Simulation summary

| compound | space group | system | theory | remark | ionization potential [eV] |
|---|---|---|---|---|---|
| InCu3O2 (0001) | R-3m, rhombohedral | 13.0 Å slab | DFT (LDA) | - | 4.66 |
| CaI2 (001) | Pnnm, orthorhombic | 13.7 Å slab | DFT (LDA) | - | 6.31 |
| CdZnS2 | - | film with its surfaces parallel to the (11-20) planes, ~8 Å thick, indexed on the ordered crystal's axes, outermost S replaced by O | DFT (PBEsol) | - | 5.91 |
| VF4 | - | 2D slab | RPBE | - | 7.37 |
| KH2N (100) | P42/ncm, tetragonal | 12.4 Å slab | DFT (PBE) | - | 3.48 |
| BiSbTe3 | - | 2D slab | HSE06@PBE | - | 5.43 |
| Si3Ge2Sn (100) | Imm2, orthorhombic | H-terminated 4.1 Å slab | hybrid DFT (HSE06) | - | 5.29 |
| TaVO5 (100) | Pmn21, orthorhombic | 5.6 Å slab | DFT (PBE) | - | 6.37 |
| Hg2SSe (11-20) | P3m1, trigonal | 8.5 Å slab | DFT (PBEsol) | - | 5.53 |
| polar orthorhombic HfO2 (100) | Pca21, orthorhombic | 7.8 Å slab | DFT (PBEsol) | - | 7.24 |
| WSeTe | - | sheet | DFT (PBEsol) | doubtful | 5.34 |
| CuPt-ordered In2AsSb | R3m | (11-20) surface, 6.7 Å film | DFT (PBEsol) | - | 4.76 |
| Ge2SeS | - | 2D slab | LAK | - | 4.74 |
| AlN | - | 2D slab | rSCAN | - | 5.61 |
| InGaAlAs3 (100) | Imm2, orthorhombic | 8.3 Å slab | hybrid DFT (HSE06) | - | 5.42 |
| Zn4SSeTe2 (11-20) | P3m1, trigonal | 8.2 Å slab | DFT (PBEsol) | - | 5.48 |
| IrSbTe (100) | Pca21, orthorhombic | 12.8 Å slab | HSE06@PBE | - | 5.13 |
| K2PtSi2 | P-3m1 | (11-20) surface, 8.6 Å film | DFT (PBE) | - | 3.58 |
| Ge2NPO | Cc | (010) surface, 6.2 Å film | HSE06@PBE | - | 6.25 |
| CuGaSSe (11-20) | P3m1, trigonal | 7.9 Å slab | DFT (PBE) | - | 5.01 |
| PbCdTe2 (11-20) | R-3m, rhombohedral | 9.0 Å slab | BLYP | - | 4.58 |
| InGaNSb | P3m1 | (11-20) surface, 7.7 Å film | DFT (PBEsol) | - | 4.56 |
| InAlPSb (11-20) | R3m, rhombohedral | 4.3 Å slab | DFT (PBE) | - | 5.30 |
| CdTeMoO6 | P-421m | sheet, 2 layers | rev-vdW-DF2 | - | 8.20 |